Calculated properties

5-coordinate surface site on α-AlF₃(011̄2), reaction Al* + F* + H2O(g) → Al(OH)* + HF(g) at a top Al atom (originally bonded to 5 F), 1.92 nm² slab cell | ωB97M-V//r2SCAN+rVV10 (remark: not checked against measurements) | ΔE_uptake of the ligand: 0.05 eV
GaN(0001) at θ(Cl) = 0.75 ML with respect to top-layer Ga, reaction Ga* + Cl* + NH3(g) → Ga(NH2)* + HCl(g) at a top Ga atom (originally bonded to 3 N and 2 Cl), 1.05 nm² slab cell | HSE06-D3(BJ)//r2SCAN+rVV10 (remark: not checked against measurements; the polar slab has an unscreened field) | ΔE_uptake of the ligand: 0.19 eV
ScF3(100) at its fivefold site, reaction Sc(dmae)2* + F* + Hdmae(g) → Sc(dmae)3* + HF(g) (dmae = 2-dimethylaminoethoxide) at a top Sc atom (originally bonded to 5 F), 1.62 nm² cell | HSE06-D3(BJ)//r2SCAN+rVV10 (remark: not checked against measurements; a state may be metastable; crowded by its periodic images; includes a rearrangement of the surface) | ΔE_uptake of the ligand: -0.32 eV
F-terminated m-HfO₂(1̄11) (18.3 F nm⁻²), reaction Hf* + F* + CH3COOH(g) → Hf(CH3COO)* + HF(g) at a top Hf atom (originally bonded to 6 F; already out on the surface, 6.3 Å from its lattice site), restructured surface, 1.31 nm² supercell | RPBE//r2SCAN+rVV10 (remark: not checked against measurements; the surface has many rebuilt forms, and lower ones may exist; the surface is metastable, as it has a lower form) | ΔE_uptake of the ligand: 0.61 eV
non-crystalline GaF₃, reaction Ga(C2H5)2* + F* + C2H6(g) → Ga(C2H5)3* + HF(g) at a top Ga atom (originally bonded to 5 F), 1.39 nm² slab cell | ωB97M-V//r2SCAN+rVV10 (remark: not checked against measurements; a state may be metastable; one site of one small amorphous model) | ΔE_uptake of the ligand: 1.73 eV
β-ZrF4(100) with one added ZrF4 unit, reaction Zr* + F* + Htfac(g) → Zr(tfac)* + HF(g) (tfac = trifluoroacetylacetonate) at the added Zr atom (originally bonded to 6 F), 1.54 nm² cell | ωB97M-V//r2SCAN+rVV10 (remark: not checked against measurements) | ΔE_uptake of the ligand: -0.81 eV
adsorbate-free Y₂O₃(111) (bixbyite), reaction Y* + CH3COOH(g) → Y(CH3COO)* + H* (on O) at a top Y atom (originally bonded to 5 O), 1.94 nm² slab cell | ωB97M-V//r2SCAN+rVV10 (remark: not checked against measurements; a state may be metastable) | ΔE_uptake of the ligand: -2.94 eV
(101̄0) LaCl₃ surface, reaction La* + Cl* + Hdmae(g) → La(dmae)* + HCl(g) (dmae = 2-dimethylaminoethoxide) at a top La atom (originally bonded to 8 Cl), 1.96 nm² slab cell | RPBE//r2SCAN+rVV10 (remark: not checked against measurements) | ΔE_uptake of the ligand: 0.45 eV
FeF3(01-12) at its fivefold site, reaction Fe(CH3)* + F* + Al(CH3)3(g) → Fe(CH3)2* + AlF(CH3)2(g) at a top Fe atom (originally bonded to 5 F), 1.33 nm² cell | rev-vdW-DF2//r2SCAN+rVV10 (remark: not checked against measurements; a state may be metastable; its electronic state is in doubt) | ΔE_uptake of the ligand: -0.36 eV
Ga₂O₃(010) (β phase, bare surface), reaction Ga(acac)* + Hacac(g) → Ga(acac)2* + H* (on O) at a top Ga atom (originally bonded to 3 O), 1.37 nm² slab cell | r2SCAN+rVV10 (remark: not checked against measurements; a state may be metastable; crowded by its periodic images; the surface is metastable, as it has a lower form) | ΔE_uptake of the ligand: -2.38 eV
HfF₄(100) slab with one more HfF₄ unit, reaction Hf* + CO(g) → Hf(CO)* at the added Hf atom (originally bonded to 6 F), 1.52 nm² slab cell | RPBE//r2SCAN+rVV10 (remark: not checked against measurements) | ΔE_uptake of the ligand: -0.15 eV
(111) CdF₂ surface, reaction Cd* + F* + Sn(acac)2(g) → Cd(acac)* + SnF(acac)(g) at a top Cd atom (originally bonded to 7 F), 1.50 nm² slab cell | ωB97M-V//r2SCAN+rVV10 (remark: not checked against measurements) | ΔE_uptake of the ligand: -0.22 eV